First-principles data

At the HSE06 level, a neutral Fe antisite on the vanadium site (Fe_V) (site 1 of 2) in orthorhombic GaFeV2 (space group No. 40) (32-atom supercell) shows an electronic DOS in a window of about ±0.4 eV centered on the Fermi energy of 0.458 states/eV per atom.